Calculated properties

Formula, Symmetry, Case, Method, Remark, Result, experiment
C2 Ga1 Nb1, "P6₃mc, #186", "+3% equibiaxial strain in (112̄0), other strain components zero", MACE-MPA-0 (machine-learned potential), doubtful: it relaxed to a cell whose proportions differ from the given one's by over 8%, lowest zone-center optical phonon frequency (negative if imaginary) 79.81 cm^-1, -
Ga2 S2 Se1, "P3̄m1, #164", fixed Al₂S₂Se cell, PBE+D3(BJ), -, lowest zone-center optical phonon frequency (negative if imaginary) -141.6 cm^-1, -
Ba2ZnTeO6, Fm-3m, "+2% biaxial strain in the (001) plane, other dimensions held", DFT (PBEsol), -, lowest zone-center optical phonon frequency (negative if imaginary) 76.77 cm^-1, -
Ge2 Hf1 O8 Zr1, "I4̄, #82", -, MACE-MPA-0+D3(BJ) (machine-learned potential), -, lowest zone-center optical phonon frequency (negative if imaginary) 147.5 cm^-1, -
B2 Ga3 In1 Sb6, "P3m1, #156", -, PET-OMAD-S (machine-learned potential), -, lowest zone-center optical phonon frequency (negative if imaginary) 24.93 cm^-1, -
Ga3 Ta1, "I4/mmm, #139", (001) in-plane biaxial strain of +1%, PET-OMAD-S (machine-learned potential), -, lowest zone-center optical phonon frequency (negative if imaginary) 85.19 cm^-1, -
beryllia, "P4₂/mnm, #136", "+2% equibiaxial strain in (001), other strain components zero", DFT (PBE), -, lowest zone-center optical phonon frequency (negative if imaginary) 197.0 cm^-1; mean clamped-ion dielectric constant 3.027, unstrained BeO (P63mc): electronic permittivity = 2.9 (square of refractive index)
GaAlO3, R3c, -3% uniaxial strain along [0001], revPBE+D3, -, lowest zone-center optical phonon frequency (negative if imaginary) 177.0 cm^-1, -
CaGaGeH, P3m1, -, DFT (PBE), -, lowest zone-center optical phonon frequency (negative if imaginary) 135.0 cm^-1, -
Cs1 K1 N2 Sn1, "P4̄m2, #115", -, PET-OMat-S (machine-learned potential), -, lowest zone-center optical phonon frequency (negative if imaginary) -247.6 cm^-1, -
mercury(II) fluoride, "Fm3̄m, #225", -, r2SCAN meta-GGA, -, lowest zone-center optical phonon frequency (negative if imaginary) 191.6 cm^-1; mean clamped-ion dielectric constant 3.398; n∞ (orientational average) 1.843; ne − no 0.000, -
Sb1 Sc1 Se2 Te1, "R3m, #160", -, PBE+D3(BJ), -, lowest zone-center optical phonon frequency (negative if imaginary) 61.36 cm^-1, -